Computed values

When LaYCr2O6 (R3) is calculated with PBE0, the calculated band gap is 5.2 eV.